Calculated properties

We ran r2SCAN+U on PuCs2O2Cl4 in C2/m and found that its μ0M is 0.086 T. When NiCaBaF6 in P-31c is calculated with r2SCAN+U, the mean net atomic charge of Ba from Bader analysis is 1.76 e, the mean net atomic charge of Ca from Bader analysis is 1.67 e, the mean net atomic charge of Ni from Bader analysis is 1.48 e and the mean net atomic charge of F from Bader analysis is -0.82 e.